When P21/c La2SiO5(100) on C2/c Ta2O5(110) is calculated with r2SCAN+rVV10 with HSE06 band edges, the valence-band offset (La₂SiO₅ minus Ta₂O₅) is -0.0324 eV and the conduction-band offset (La₂SiO₅ minus Ta₂O₅) is 1.52 eV.
When a Fm-3m Al(100)/Fm-3m CaS(100) junction, lattice match 2 is calculated with r2SCAN+rVV10, the minimum interfacial distance is 2.55 Å and the dipole-induced potential shift at the interface is 1.28 eV.
We ran r2SCAN+rVV10 on a P6₃/mmc WSe₂(0001)/C2/c SrAl₄O₇(110) junction and found that its ideal work of separation (W_sep) is 0.387 J/m², its minimum interfacial distance is 2.71 Å and its dipole-induced potential shift at the interface is -0.258 eV.
When PZr₃ (P4₂/n) is calculated with r²SCAN, the B0 is 129 GPa.
When the GaP₁₋ₓSbₓ (x = 0.3125)/AlP heterojunction (substrate: GaAs(001)) is calculated with HSE06 + SOC, the valence-band offset (GaP₀.₆₈₇₅Sb₀.₃₁₂₅ minus AlP) is 1.08 eV and the calculated Eg(AlP) is 1.89 eV.
We ran r²SCAN on Sr on In2AsP(001) and found that its interfacial energy is -3.61 J/m².
We ran r2SCAN+rVV10 with HSE06 band edges on Fm-3m LiCl(100) on Fd-3m Ca₂Ta₂O₇(100), lattice match 2 and found that its valence-band offset (LiCl minus Ca₂Ta₂O₇) is -3.15 eV and its conduction-band offset (LiCl minus Ca₂Ta₂O₇) is 1.04 eV.
We ran r2SCAN+rVV10 on a Pnma SrHfO₃(010)/Pm-3m UO₃(100) junction and found that its ideal work of separation (W_sep) is 1.81 J/m², its minimum interfacial distance is 2.15 Å and its dipole-induced potential shift at the interface is -3.41 eV.